Computed values

- low-density a-InGaZnO4 model with ρ = 5.53 g·cm⁻³, O atom (bonded to 2 In, 1 Ga and 1 Zn; 2.86 Å from the defect) at an O vacancy holding one H (charge +1; as H on metal; the missing O was bonded to 1 In, 1 Ga and 1 Zn; nearest metals Zn at 1.9 Å, In at 2.1 Å, Ga at 2.7 Å, Zn at 3.4 Å and Zn at 3.4 Å): r²SCAN (remark: such values missed their lab check; a learned potential made the glass; includes a lasting rearrangement of the glass) ¹⁷O C_Q -2.43 MHz, η (EFG) 0.86